DFT results

| compound | symmetry | system | method | remark | result |
|---|---|---|---|---|---|
| palladium gold phosphide Pd3AuP8 | #148 | - | r²SCAN | - | density of states within about 0.4 eV of the Fermi level 0.350 states/eV per atom |
| platinum boride Pt2B | #194 | platinum-site indium, on 1 of 16 sublattice sites | HSE | - | density of states within about 0.4 eV of the Fermi level 0.315 states/eV per atom |
| barium copper gallium sulfide BaCu2GaS4 | #121 | neutral interstitial carbon, 32 atoms/cell | GGA-PBEsol | - | density of states within about 0.4 eV of the Fermi level 0.308 states/eV per atom |
| TiCr3C2Si2 | P3m1 | Cl substituting for C (next to 3 Cr and 3 Ti), 1 in 8 | r²SCAN | doubtful | density of states within about 0.4 eV of the Fermi level 0.550 states/eV per atom; spin polarisation near the Fermi level -1.05 %; net spin moment of the cell 8.713 μB; largest spin moment on one atom 2.174 μB |
| Ti8Al7Ge | Imma | far pair | DFT-LDA | - | density of states within about 0.4 eV of the Fermi level 0.833 states/eV per atom |
| MnP-type platinum monosilicide | - | platinum-site zirconium, on 1 of 16 sublattice sites | r²SCAN | - | density of states within about 0.4 eV of the Fermi level 0.281 states/eV per atom |
| hafnium tantalum niobium carbide Hf3Ta2NbC6 | #2 | neutral antisite niobium on the hafnium sublattice (site 1 of 2), 24 atoms/cell | HISS | - | density of states within about 0.4 eV of the Fermi level 0.226 states/eV per atom |
| CsCl-type IrAl | - | - | rev-vdW-DF2 | - | density of states within about 0.4 eV of the Fermi level 0.380 states/eV per atom |
| intermetallic Ba2Sr2Cu | #123 | neutral barium vacancy (12-fold site), 30 atoms/cell | r²SCAN | - | density of states within about 0.4 eV of the Fermi level 1.054 states/eV per atom |
| intermetallic Y3Au2Al | #123 | - | GGA-PBEsol | - | density of states within about 0.4 eV of the Fermi level 0.637 states/eV per atom; shear modulus (Hill average) 34.98 GPa; Young's modulus (Hill average) 92.23 GPa; elastic constant C11 119.7 GPa; elastic constant C12 66.31 GPa; elastic constant C13 68.99 GPa |
| sodium barium tantalum oxide NaBa3Ta2O9 | #164 | - | DFT-LDA | - | density of states within about 0.4 eV of the Fermi level 0.619 states/eV per atom |
| D022 niobium trialuminide | #139 | niobium-site zinc, on 1 of 9 sublattice sites | HSEsol | - | density of states within about 0.4 eV of the Fermi level 0.153 states/eV per atom |
| CaAg2Ge2 | I4/mmm | neutral Ge-on-Ag antisite, 25-atom cell | GGA-PBEsol | - | density of states within about 0.4 eV of the Fermi level 0.272 states/eV per atom |
| ordered LaSe0.25S0.75 | #221 | - | GGA-PBEsol | - | density of states within about 0.4 eV of the Fermi level 0.511 states/eV per atom; shear modulus (Hill average) 42.17 GPa; Young's modulus (Hill average) 108.8 GPa; highest zone-centre vibration of the computed cell 250.6 cm⁻¹; energy of mixing from LaS and LaSe in the Fm-3m structure 15.85 meV/atom; Poisson's ratio (Hill average) 0.290 |
| Mg4Pd3In | P4/mmm | neutral Mg-on-In antisite, 32-atom cell | GGA-PBEsol | - | density of states within about 0.4 eV of the Fermi level 0.344 states/eV per atom |
| intermetallic HfAuCu4 | #216 | neutral gold vacancy, 24 atoms/cell | optB86b-vdW | - | density of states within about 0.4 eV of the Fermi level 0.457 states/eV per atom |